DFT results

| crystal | case | method | remark | result |
|---|---|---|---|---|
| amorphous In-Ga-Zn oxide (In:Ga:Zn = 2:3:1) | Ga atom (bonded to 5 O at 1.83 to 2.11 Å), defect-free, quenched sample 7 | HSE06 on r2SCAN geometries | such values missed their lab check; a learned potential made the glass | quadrupole coupling C_Q of ⁷¹Ga 13.9 MHz |
| amorphous In-Ga mixed oxide with a molar In-to-Ga ratio of 1:5 | Ga atom (bonded to 6 O; 3.71 Å from the defect) at an O vacancy holding one H (charge -1; as H on metal; the missing O was bonded to 1 In and 2 Ga; nearest metals Ga at 1.7 Å, In at 1.9 Å, Ga at 2.1 Å, Ga at 3.1 Å and Ga at 3.6 Å) | HSE06 on r2SCAN geometries | such values missed their lab check; a learned potential made the glass; metals trap two of the electrons, and in HSE06 such forms are almost never as stable as charge +1 | quadrupole coupling C_Q of ⁷¹Ga -12.9 MHz |
| amorphous Ga-Zn mixed oxide with a molar Ga-to-Zn ratio of 1:1 | Ga atom (bonded to 4 O; 2.89 Å from the defect) at an O vacancy (charge +2; the missing O was bonded to 2 Ga and 1 Zn; nearest metals Zn at 1.5 Å, Ga at 2.1 Å, Ga at 2.9 Å, Zn at 3.1 Å and Ga at 3.3 Å) | HSE06 on r2SCAN geometries | such values missed their lab check; a learned potential made the glass; includes a lasting rearrangement of the glass | quadrupole coupling C_Q of ⁷¹Ga -18.5 MHz |
| amorphous In-Ga mixed oxide with a molar In-to-Ga ratio of 1:2 | Ga atom (with a share of the trapped electrons; neighbours O at 1.84, 1.89 and 1.94 Å; nearest metal In at 2.55 Å; 1.39 Å from the defect) at an O vacancy (charge 0; the missing O was bonded to 2 In and 1 Ga; nearest metals Ga at 1.4 Å, In at 2.1 Å, In at 2.5 Å, Ga at 2.9 Å and Ga at 3.3 Å) | LAK on r2SCAN geometries | such values missed their lab check; a learned potential made the glass | quadrupole coupling C_Q of ⁷¹Ga -20.2 MHz; field-gradient asymmetry η 0.22 |
| non-crystalline Ga2O3 | Ga atom (bonded to 5 O; 3.89 Å from the defect) at interstitial H (charge +1; as a hydroxyl; nearest metals Ga at 2.4 Å, Ga at 2.5 Å, Ga at 3.0 Å, Ga at 3.1 Å and Ga at 3.2 Å) | LAK on r2SCAN geometries | such values missed their lab check; a learned potential made the glass; the sign means little, as η is near 1 | quadrupole coupling C_Q of ⁷¹Ga 9.0 MHz |
| amorphous In-Ga-Zn-O (In:Ga:Zn = 3:2:1) | Ga atom (bonded to 4 O and 1 H; to 6 O without the defect; 1.77 Å from the defect) at an O vacancy holding one H (charge -1; as H on metal; the missing O was bonded to 1 In, 2 Ga and 1 Zn; nearest metals Ga at 1.8 Å, In at 1.9 Å, Ga at 2.3 Å, Zn at 2.3 Å and Ga at 3.5 Å) | LAK on r2SCAN geometries | such values missed their lab check; a learned potential made the glass; metals trap two of the electrons, and in HSE06 such forms are almost never as stable as charge +1; the sign means little, as η is near 1 | quadrupole coupling C_Q of ⁷¹Ga -11.5 MHz |
| amorphous Ga-Zn mixed oxide with a molar Ga-to-Zn ratio of 2:1 | Ga atom (bonded to 4 O; 3.75 Å from the defect) at an O vacancy with one H 2.2 Å away (charge -1; as H on metal; the missing O was bonded to 2 Ga and 1 Zn; the metals nearest to the vacant site are Ga at 1.2 Å, Zn at 1.9 Å, Ga at 2.4 Å, Ga at 2.7 Å and Zn at 3.1 Å) | LAK on r2SCAN geometries | such values missed their lab check; a learned potential made the glass; metals trap two of the electrons | quadrupole coupling C_Q of ⁷¹Ga 10.3 MHz |
| amorphous In-Ga-Zn-O (In:Ga:Zn = 1:3:6) | Ga atom (bonded to 4 O; to 5 O without the defect; 2.22 Å from the defect) at an O vacancy (charge 0; the missing O was bonded to 1 Ga and 3 Zn; nearest metals Zn at 1.5 Å, Ga at 2.2 Å, Zn at 2.4 Å, Zn at 2.6 Å and Ga at 3.1 Å) | LAK on r2SCAN geometries | such values missed their lab check; a learned potential made the glass; it may ionize in a larger cell | quadrupole coupling C_Q of ⁷¹Ga 17.6 MHz |
| amorphous In-Ga-Zn-O (In:Ga:Zn = 1:4:1) | Ga atom (bonded to 5 O; 3.87 Å from the defect) at an O vacancy holding two H (charge 0; as two H on metals; the missing O was bonded to 1 In, 1 Ga and 2 Zn; nearest metals Zn at 1.9 Å, Zn at 2.0 Å, In at 2.2 Å, Ga at 2.3 Å and Ga at 3.6 Å) | r2SCAN | such values missed their lab check; a learned potential made the glass; includes a lasting rearrangement of the glass | quadrupole coupling C_Q of ⁷¹Ga 14.3 MHz; field-gradient asymmetry η 0.78 |
| amorphous In-Ga-Zn oxide (In:Ga:Zn = 4:1:1) | Ga atom (bonded to 4 O; 3.99 Å from the defect) at an O vacancy holding one H (charge +1; as H on metal; the missing O was bonded to 4 In; nearest metals In at 2.1 Å, In at 2.3 Å, In at 2.5 Å, In at 2.6 Å and Ga at 3.3 Å) | r2SCAN | such values missed their lab check; a learned potential made the glass; the sign means little, as η is near 1 | quadrupole coupling C_Q of ⁷¹Ga -7.3 MHz; field-gradient asymmetry η 0.96 |
| amorphous Ga-Zn oxide (Ga:Zn = 5:1) | Ga atom (bonded to 5 O; 3.77 Å from the defect) at an O vacancy holding two H (charge 0; as two H on metals; the missing O was bonded to 3 Ga; nearest metals Ga at 1.8 Å, Ga at 2.1 Å, Ga at 2.2 Å, Ga at 3.1 Å and Zn at 3.4 Å) | LAK on r2SCAN geometries | such values missed their lab check; a learned potential made the glass | quadrupole coupling C_Q of ⁷¹Ga -20.9 MHz |
| amorphous Ga-Zn oxide (Ga:Zn = 1:2) | Ga atom (bonded to 4 O; 3.89 Å from the defect) at an O vacancy holding one H (charge -1; as H on metal; the missing O was bonded to 1 Ga and 3 Zn; nearest metals Zn at 1.3 Å, Ga at 1.7 Å, Zn at 2.0 Å, Zn at 2.1 Å and Zn at 3.2 Å) | LAK on r2SCAN geometries | such values missed their lab check; a learned potential made the glass; it may ionize in a larger cell; metals trap two of the electrons, and in HSE06 such forms are almost never as stable as charge +1; the sign means little, as η is near 1 | quadrupole coupling C_Q of ⁷¹Ga -24.8 MHz |